DFT results

Crystal  System  Functional  Si-Cl distance at the transition state (a bond that the reaction forms) [Å]  Cl-B distance at the transition state (a bond that the reaction breaks) [Å]
Si(100)-(2×1), with one H on each dimer atom  etch step (*Si)2(*SiH)Si• + BCl3(g) → (*Si)2(*SiH)SiCl + BCl2(g) (the dangling bond taking Cl from BCl3), 1.18 nm² cell  r2SCAN+rVV10  2.15  2.29